Calculated properties

* orthorhombic Sn$_2$SiGeO$_8$ in Pmmm, biaxial ε$_∥$ = +1%, (001) plane: rigid-ion Morse (force field) E$_{strain}$ 3.655 meV atom⁻¹, avg. in-plane stress (+ = tension) 5.513 GPa
* AsBrZn<sub>2</sub> in R3m, shear strain of +0.75% between the [0001] and [1-100] directions: DFT (LDA) E$_{strain}$ 0.038 meV atom⁻¹, σ$_{shear}$ 0.068 GPa
* trigonal WMoS$_3$Se in P3m1, -3.6% [0001] uniaxial strain, lateral dimensions fixed: PBE+D3(BJ) E$_{strain}$ 6.434 meV atom⁻¹, uniaxial stress σ (positive in tension) -3.340 GPa
* trigonal SiGe$_7$ in P3m1, uniaxially strained by -4.5% along [0001]: PET-OMAD-S (machine-learned potential) E$_{strain}$ 19.27 meV atom⁻¹, uniaxial stress σ (positive in tension) -6.083 GPa
* tetragonal Fe$_2$Pt$_3$Ni$_3$ in P$\bar{4}$m2, biaxial ε$_∥$ = -1%, (001) plane: EAM (force field) E$_{strain}$ 1.112 meV atom⁻¹, avg. in-plane stress (+ = tension) -1.504 GPa
* hexagonal Cs$_3$AgO in P6$_3$/mmc, biaxial ε$_∥$ = -2%, (10$\bar{1}$0) plane: DFT (LDA) E$_{strain}$ 2.962 meV atom⁻¹, avg. in-plane stress (+ = tension) -0.700 GPa
* ζ-FeZn$_{13}$, biaxial ε$_∥$ = +1.6%, (001) plane: DFT (PBEsol) (remark: doubtful) E$_{strain}$ 3.836 meV atom⁻¹
* tetragonal Rb$_2$FBr in P4/mbm, uniaxially strained by +0.5% along [100]: WC E$_{strain}$ 0.063 meV atom⁻¹, uniaxial stress σ (positive in tension) 0.125 GPa
* La2GeBr2, sheet, +0.8% biaxial strain in its plane: DFT (r2SCAN) E$_{strain}$ 0.960 meV atom⁻¹, mean normal membrane stress (tension positive) 0.625 N/m
* InGa3O6 in R3, -1.5% biaxial strain in the (0001) plane: CHGNet 0.3.0 (machine-learned potential) E$_{strain}$ 5.267 meV atom⁻¹, avg. in-plane stress (+ = tension) -5.358 GPa
* trigonal GeSi$_2$ in P$\bar{3}$m1, +3.6% biaxial strain in (0001), no Poisson relaxation: Tersoff (force field) E$_{strain}$ 35.20 meV atom⁻¹, avg. in-plane stress (+ = tension) 6.950 GPa
* rhombohedral Ta$_2$SSe$_3$ in R3m, biaxial ε$_∥$ = -1.5%, (0001) plane: PBE+D3(BJ) E$_{strain}$ 6.424 meV atom⁻¹, avg. in-plane stress (+ = tension) -3.339 GPa
* orthorhombic TiMoP in Pmn2$_1$, biaxial ε$_∥$ = +2.4%, (001) plane: DFT (PBEsol) (remark: doubtful) E$_{strain}$ 18.57 meV atom⁻¹
* Sr2TiSnO6 in I4/m, +0.5% biaxial strain in the (001) plane: rigid-ion Morse (force field) (remark: doubtful) E$_{strain}$ 0.556 meV atom⁻¹, avg. in-plane stress (+ = tension) 1.374 GPa
* trigonal FeNi$_2$O$_3$ in P$\bar{3}$m1, biaxial ε$_∥$ = +1.6%, (10$\bar{1}$0) plane: SevenNet-l3i5 (machine-learned potential) (remark: not the ground state) E$_{strain}$ 4.562 meV atom⁻¹, avg. in-plane stress (+ = tension) 4.562 GPa
* orthorhombic HfTi$_3$O$_8$ in Cmmm, biaxial ε$_∥$ = +1.5%, (100) plane: SevenNet-l3i5+D3(BJ) (machine-learned potential) E$_{strain}$ 8.248 meV atom⁻¹, avg. in-plane stress (+ = tension) 7.753 GPa
* tetragonal ZrGeTe in P4/nmm, uniaxially strained by +1.2% along [001]: PET-OMat-S+D3(BJ) (machine-learned potential) E$_{strain}$ 1.130 meV atom⁻¹, uniaxial stress σ (positive in tension) 1.391 GPa
* orthorhombic B$_5$N$_2$P$_3$ in Imm2, +3% biaxial strain in (010), no Poisson relaxation: PET-OMAD-S (machine-learned potential) E$_{strain}$ 26.84 meV atom⁻¹, avg. in-plane stress (+ = tension) 14.64 GPa
* ZrTi3O8 in P2, +1.6% uniaxial strain along [001], other dimensions held: rigid-ion Morse (force field) E$_{strain}$ 3.462 meV atom⁻¹, uniaxial stress σ (positive in tension) 6.260 GPa
* cubic Ga$_3$AlN$_4$ in P$\bar{4}$3m, biaxial ε$_∥$ = +1.6%, (001) plane: RPBE E$_{strain}$ 4.242 meV atom⁻¹, avg. in-plane stress (+ = tension) 3.682 GPa
* CaCu5-type SrCu$_5$, biaxial ε$_∥$ = -3%, (0001) plane: PET-OMAD-S (machine-learned potential) E$_{strain}$ 12.74 meV atom⁻¹, avg. in-plane stress (+ = tension) -4.583 GPa
* tetragonal CaF$_2$ in P4$_2$/mnm, biaxial ε$_∥$ = +3.6%, (001) plane: DFT (PBE) E$_{strain}$ 12.51 meV atom⁻¹, avg. in-plane stress (+ = tension) 3.322 GPa
* rhombohedral Li$_4$AgF$_5$ in R$\bar{3}$m, +3% biaxial strain in (0001), no Poisson relaxation: PET-MAD-S 1.6 (machine-learned potential) E$_{strain}$ 8.451 meV atom⁻¹, avg. in-plane stress (+ = tension) 4.570 GPa
* trigonal Mg$_4$GeSiO$_8$ in P3m1, uniaxially strained by +1.6% along [0001]: PET-MAD-S 1.6 (machine-learned potential) E$_{strain}$ 2.607 meV atom⁻¹, uniaxial stress σ (positive in tension) 4.919 GPa